DFT results

We ran r2SCAN+U on V3BaO8 [#2] and found that its spin splitting between the valence band edges is 1.28 eV and its width of the fully spin-polarized energy window above the CBM is 0.51 eV.
We ran r2SCAN+rVV10 on CeOBr [#129] and found that its spin splitting between the valence band edges is 3.00 eV and its width of the fully spin-polarized energy window above the CBM is 0.53 eV.
When V2GdSmO8 [#119] is calculated with DFT-r2SCAN, the spin splitting between the valence band edges is 0.01 eV and the width of the fully spin-polarized energy window above the CBM is 0.06 eV.
When Cs2VO8P2 [#62] is calculated with r2SCAN+U, the spin splitting between the valence band edges is 1.46 eV and the width of the fully spin-polarized energy window above the CBM is 0.71 eV.